First-principles data

Calculations on CoSi (P213) (0.2 at.% Si-rich) with PBEsol + dilute-defect thermodynamics (remark: the same calculation in r2SCAN missed its lab check on diffusion in compounds) yield an effective activation energy for Co vacancy-mediated diffusion at 300 °C (formation + migration) of 3.36 eV, an effective activation energy for Si vacancy-mediated diffusion at 300 °C (formation + migration) of 4.29 eV, an effective activation energy for diffusion via the Co antisite-vacancy pair at 300 °C (formation + migration) of 8.32 eV, an effective activation energy for diffusion via the Si antisite-vacancy pair at 300 °C (formation + migration) of 4.54 eV, an effective activation energy for diffusion via the Co interstitial at 300 °C (formation + migration) of 7.17 eV and an effective activation energy for diffusion via the Si interstitial at 300 °C (formation + migration) of 5.83 eV.